A nickel-on-magnesium substitution in Mg2GeO4 (I4_1/amd, no. 141) (1-in-8 replacement) was studied in mBJ, where its total spin magnetic moment of the cell equals 2 Bohr magnetons, its maximum local spin moment equals 1.779 Bohr magnetons and its median photon energy hν for optical transitions equals 13.34 eV.
Within HSE06, an oxygen-on-sulfur substitution in Cs3KS2 (P-4m2, no. 115) (1-in-8 replacement) is found to have a substitution energy of 0.84 eV.